gas-phase negative ion formation via e⁻ + CHBr → CH⁻ + Br | PBE0-D3(BJ)//ωB97X-D3(BJ) (remark: not checked against measurements; a ground state's spin is unsure) | E_th (thermochemical, 0 K) 2.05 eV
dissociative electron attachment to gas-phase SiF3(NiPr2) yielding F⁻ and SiF2(NiPr2) | PBE0-D3(BJ)//ωB97X-D3(BJ) (remark: not checked against measurements) | E_th (thermochemical, 0 K) 3.51 eV
the gas-phase ion-pair formation e⁻ + PbF4 → PbF3⁺ + F⁻ + e⁻ | CCSD(T)//ωB97X-D3(BJ) (remark: not checked against measurements) | E_th (thermochemical, 0 K) 10.60 eV
W(CO)(N2)⁻ + CO⁺ ion-pair channel of gas-phase W(CO)2(N2) under electron impact | B2GP-PLYP-D3(BJ)//ωB97X-D3(BJ) (remark: not checked against measurements) | E_th (thermochemical, 0 K) 15.36 eV
gas-phase EI fragmentation pathway SiH2 + e⁻ → SiH + H⁺ + 2e⁻ | B2GP-PLYP-D3(BJ)//ωB97X-D3(BJ) (remark: not checked against measurements) | E_th (thermochemical, 0 K) 16.72 eV
gas-phase dissociative electron attachment e⁻ + SnH3(NHMe) → SnH2(NHMe) + H⁻ | B2GP-PLYP-D3(BJ)//ωB97X-D3(BJ) (remark: not checked against measurements) | E_th (thermochemical, 0 K) 2.45 eV
gas-phase EI fragmentation pathway WO2Cl2 + e⁻ → WO2Cl + Cl⁺ + 2e⁻ | r²SCAN-D4//ωB97X-D3(BJ) (remark: not checked against measurements) | E_th (thermochemical, 0 K) 17.76 eV
gas-phase dissociative electron attachment e⁻ + BMe2(NEt2) → BMe(NEt2)⁻ + CH3 | r²SCAN-D4//ωB97X-D3(BJ) (remark: not checked against measurements) | E_th (thermochemical, 0 K) 4.26 eV